Computed values

crystal; symmetry; case; method; remark; result
N on O's site in amorphous InGaZnO4 of low density (5.24 g/cm³); -; at an O site originally bonded to Ga at 1.80 Å, Ga at 1.87 Å, Zn at 1.95 Å; HSE06 (relaxed in HSE06); "a learned potential made the glass; not checked against measurements, and a related check on crystals missed; one site in one model"; "donor level (+1/0) below Ec 1.49 eV; acceptor level (0/-1) below Ec 0.59 eV; transition level (+1/-1) above Ev 1.35 eV; donor level (+1/0) above Ev 0.89 eV; acceptor level (0/-1) above Ev 1.80 eV"
ScPdZn; Cmcm; after r2SCAN structural relaxation, unit cell with a < c < b; LAK; -; "(ρ₀λ)_a, constant mean free path 10.3 ×10⁻¹⁶ Ω m²; ρ₀λ product along b (constant mean free path approximation) 12.8 ×10⁻¹⁶ Ω m²; (ρ₀λ)_c, constant mean free path 14.1 ×10⁻¹⁶ Ω m²; ratio λ/⟨σ⟩ of mean free path to direction-averaged conductivity (constant λ) 12.2 ×10⁻¹⁶ Ω m²"
α-quartz SiO2; P3221; Ge_Si–O_i complex, charge +1, spin 1/2, about C1 symmetry, nucleus: Si with 4 O at 1.61 to 1.64 Å, 3.22 Å from the atom with the most spin; r2SCAN on HSE06 geometries; the isotropic part lacks core polarization; "isotropic hyperfine interaction with the ²⁹Si nucleus -0.41 MHz; ²⁹Si anisotropic hyperfine parameter b (with A∥ = a + 2b) -0.37 MHz"
freestanding polar orthorhombic (Pmn2_1) HfO2 (101) slab with 4 cation layers; -; Miller indices based on a 3.4 × 5.1 × 3.8 Å unit cell, unpassivated, surfaces named according to the polarization before relaxation; one-shot HSE06 on r2SCAN+rVV10 orbitals and geometries; "not checked against measurements; the film left that phase as it relaxed, and what it became depends on the search"; "slab energy in excess of the bulk crystal divided by the total area of both surfaces 1.245 J/m2; ΔE vs. bulk monoclinic (P21/c) 644.0 meV per cation"